Crystal & Symmetry & System & Theory & Result \\
\hline
Cs$_2$MgBr$_4$ & I4/mmm, tetragonal & (100) face, 10.7 Å film & LDA & IP 5.64 eV \\
BaSr$_2$Ag$_6$ & P6/mmm, hexagonal & - & PBEsol & min. optical phonon freq. at Γ (imag. as negative) 48.48 cm^-1 \\
RbTlAu$_2$I$_4$ & I222, orthorhombic & (001) face, 8.7 Å film & PBEsol & IP 5.82 eV \\
ordered Hf$_{0.5}$Ti$_{0.5}$Se$_2$ & - & sheet & r2SCAN & IP 5.64 eV \\